First-principles data

formula  space group  case  method  remark  ionization potential [eV]
Mg<sub>2</sub>C<sub>3</sub> (dimagnesium tricarbide)  C2/m, No. 12  (010) face, 14.0 Å thick film  LDA  -  4.4
(110)-oriented ordered Si<sub>0.5</sub>Ge<sub>0.5</sub> surface  Fmmm, No. 69  12.7 Å layer with hydrogen surface passivation  HSEsol  -  4.8
(11-20)-oriented KZnP surface  P6<sub>3</sub>/mmc, No. 194  8.1 Å thick film  LDA  -  4.0
(110)-oriented Pb<sub>6</sub>S<sub>5</sub>Te surface  P2/m, No. 10  3.7 Å thick film  HSEsol+SOC  -  4.7
(100)-oriented KCaAs surface  P4/nmm, No. 129  10.1 Å thick film  r2SCAN+D3(BJ)  -  3.3
(010)-oriented K<sub>2</sub>TlBr<sub>3</sub> surface  Immm, No. 71  13.1 Å thick film  GGA-PBEsol  -  5.5
In2AlAsSb2  I-4m2  (100) surface, 6.6 Å film  HSE  -  5.1
HfS<sub>2</sub> (hafnium(IV) sulfide)  Fd-3m, No. 227  (001) face, 5.1 Å thick film  r²SCAN  -  6.2
(11-20)-oriented ordered LiBaP<sub>0.5</sub>Sb<sub>0.5</sub> surface  P-6m2, No. 187  7.0 Å thick film  GGA-PBEsol  -  3.0
(001)-oriented SrGeN<sub>2</sub> surface  P2<sub>1</sub>/c, No. 14  5.2 Å thick film  HSE  -  3.9
(100)-oriented MgPb<sub>2</sub>SSe<sub>2</sub> surface  Imm2, No. 44  4.1 Å thick film  GGA-PBEsol  -  4.8
(100)-oriented Sc<sub>3</sub>AuO<sub>6</sub> surface  P-1, No. 2  6.4 Å thick film  MS-B86bl  -  5.7
InAl2P2Sb  P3m1  (11-20) surface, 4.1 Å film  GGA-PBEsol  -  5.6
(001)-oriented Ba<sub>2</sub>TaN<sub>3</sub> surface  C2/c, No. 15  19.7 Å thick film  r²SCAN  -  3.6
(11-20)-oriented ordered Ga<sub>0.6</sub>Al<sub>0.4</sub>P<sub>0.6</sub>Sb<sub>0.4</sub> surface  R3m, No. 160  6.1 Å thick film  HISS+SOC  doubtful: this k-mesh is coarse for a metal  5.7
(100)-oriented ordered CdSe<sub>0.2</sub>Te<sub>0.8</sub> surface  I-4m2, No. 119  9.1 Å thick film  LDA  -  5.5
(110)-oriented La<sub>2</sub>NSeF surface  C2/m, No. 12  11.4 Å thick film  LDA  -  4.7
ilmenite SnTiO<sub>3</sub>  -  2D form, number of layers: 1  rVV10+U  -  5.6
CsThS2F  P21/m  (100) surface, 7.9 Å film  r²SCAN  -  5.4
(11-20)-oriented HgSnS surface  P3m1, No. 156  7.9 Å thick film  LDA  -  5.2
(101)-oriented tetragonal silver tetraiodocadmate surface  I-42m, No. 121  17.0 Å thick film  HSE  -  6.8
SrSnS2  Cm  (010) surface, 11.7 Å film  HSE  -  4.2
Sr2PbSnO6  P21/c  (010) surface, 5.9 Å film  GGA-PBEsol  -  5.3
(11-20)-oriented Ba<sub>2</sub>AuCuAs<sub>2</sub> surface  P-6m2, No. 187  8.8 Å thick film  SG4  -  3.2